Calculated properties

Formula, Space group, Method, Result
AlY₈, I4/mmm, r2SCAN meta-GGA, nearest neighbours (Y–Y) 3.41 Å; nearest neighbours (Y–Al) 3.42 Å
Tl3Mn2Br8, C2/m, r²SCAN+U+rVV10, nearest neighbours (Mn–Br) 2.45 Å; nearest neighbours (Tl–Br) 3.02 Å
CoZnEu₂O₂Se₂, P3m1, r2SCAN meta-GGA, nearest neighbours (Co–O) 1.89 Å; nearest neighbours (Zn–O) 1.90 Å; nearest neighbours (Eu–O) 2.34 Å; nearest neighbours (Co–Se) 2.44 Å; nearest neighbours (Zn–Se) 2.48 Å
Zn₆Sb, P4/mmm, r2SCAN meta-GGA, nearest neighbours (Zn–Zn) 2.69 Å; nearest neighbours (Zn–Sb) 2.83 Å